Calculated properties

- 3C-carborundum, N in an interstitial position, in the growth that favours it most, with chemical potentials relative to the elements of -1.79 eV for N: r2SCAN with HSE06 band edges (remark: a lower state may be missing; an unsure finite-size correction; not checked against measurements) charge-state +3 formation energy (EF at the VB maximum) 4.67 eV
- low quartz (silicon(IV) oxide), B-for-O substitution, in the growth that favours it most, with chemical potentials relative to the elements of -0.12 eV for B and -4.53 eV for O: r2SCAN with HSE06 band edges (remark: not checked against measurements) charge-state 0 formation energy (EF at the VB maximum) 4.28 eV, charge-state -1 formation energy (EF at the VB maximum) 9.61 eV, charge-state -2 formation energy (EF at the VB maximum) 15.96 eV